At the r²SCAN level, the recoil ejection of SiI from the surface of Si(111), with one H on each top Si atom, then modified (H replaced by I: 5.2 per nm²) (kick along the outward normal to the group SiI as a whole, which has 3 Si-Si bonds to the surface and whose Si lies 2.45 Å below the highest atom, 1.15 nm² cell at 0 K) (remark: Bader's method divides the host's own bonds unreliably) shows an initial Bader charge of the Si recoil atom of 0.32 e and a mean Bader charge on the bonded Si neighbors before the kick of 0.06 e.